Compound; Symmetry; System; Theory; Conduction-band effective mass [m_e]
RbBrCl2; R-3m; +2% biaxial strain in the (0001) plane; rSCAN; 1.06